- α-cristobalite SiO2(101) with 4.9 single silanols per nm², band of the bend of OH bonded to Si (mixed with the Si-O stretch of OH bonded to Si; motion of the slab's own bonds; the 3rd highest in wavenumber of 3 such; one mode per cell) at the reacting site before the step Mg-O-H* + HfCl4 → Mg-O-HfCl3* + HCl (earlier: MgCp2 binds at O-H and loses Cp as CpH, then H2O replaces the grafted group's Cp with OH, releasing CpH), 1.6 nm² cell: rev-vdW-DF2 (remark: such values missed their lab check in r2SCAN+rVV10; other bonds also changed, which the equation doesn't show) band position (harmonic approximation) 938 cm⁻¹
- amorphous InGaZnO₄ with a surface OH density of 6.9 nm⁻², band of the bend of OH bonded to two Zn (one mode per cell) at the reacting site before the step O-H* + SiH3(NiPr2) → O-SiH3* + HNiPr2, slab model with a cell area of 1.2 nm²: GGA-PBEsol (remark: such values missed their lab check in r2SCAN+rVV10; one small patch, and a learned potential made the glass) band position (harmonic approximation) 767 cm⁻¹
- otherwise H-covered Si(001)-2×1, band of the antisymmetric Si-C stretch of C bonded to four Si (mixed with the rock of SiH3 bonded to C; the lower in wavenumber of 2 such; 2 modes per cell) at the reacting site after the step Si2H6(g) → SiH3* + SiH3* (at the two atoms of one dimer (bare Si and bare C)), 2.4 nm² cell: GGA-PBEsol (remark: the product may have lower forms; less sure, as it couples to atoms that were held) intensity-weighted mean harmonic frequency 519 cm⁻¹
- hydroxylated monoclinic HfO₂(1̄11) with terminal and bridging OH densities of 2.3 and 2.3 nm⁻² respectively, band of the Hf-O stretch of OH bonded to two Hf (the lower in wavenumber of 2 such; one mode per cell) at the reacting site before the step O-HfCl3* + H2O → O-HfCl2(OH)* + HCl (earlier: HfCl4 binds at O-H and loses Cl as HCl), slab model with a cell area of 1.3 nm²: GGA-PBEsol (remark: such values missed their lab check in r2SCAN+rVV10; less sure, as it couples to atoms that were held) band position (harmonic approximation) 425 cm⁻¹
- NH₂/NH-terminated amorphous Si₃N₄ (4.3 NH₂/nm², 4.3 NH/nm²), band of the Si-N stretch of NH2 bonded to Hf and Si (one mode per cell) at the reacting site after the step N-H* + HfCl4 → N-HfCl3* + HCl, slab model with a cell area of 1.2 nm²: GGA-PBEsol (remark: such values missed their lab check in r2SCAN+rVV10; one small patch, and a learned potential made the glass; the product may have lower forms) band position (harmonic approximation) 746 cm⁻¹
- bare Mo(110), band of the antisymmetric C-H stretch of CH2 bonded to C and three Mo (one mode per cell) at the reacting site before the step Et* → CH2=CH2* + H* (earlier: Et is adsorbed alone), 1.1 nm² cell: rev-vdW-DF2 (remark: such values missed their lab check in r2SCAN+rVV10) band position (harmonic approximation) 2592 cm⁻¹
- bare Ru(0001), band of the N-C stretch of CH2 bonded to N and Ru (mixed with the N-C stretch of CH3 bonded to N; one mode per cell) at the reacting site after the step NMe2* → MeN=CH2* + H* (earlier: NMe2 is adsorbed alone), 1.0 nm² cell: r2SCAN+rVV10 (remark: such values missed their lab check in r2SCAN+rVV10; the product may have lower forms) band position (harmonic approximation) 928 cm⁻¹